Calculated properties

BaPdTe2 (I-4m2, tetragonal) by PBEsol → density of states within about 0.2 eV of the Fermi level 0.417 states/eV per atom, mean Fermi velocity 4.688 10⁵ m/s, shear modulus (Hill average) 20.97 GPa, Young's modulus (Hill average) 55.90 GPa, elastic constant C11 87.88 GPa, elastic constant C12 37.11 GPa
BaSrSbI (R3m, rhombohedral) by optB88-vdW → elastic Debye temperature 166.6 K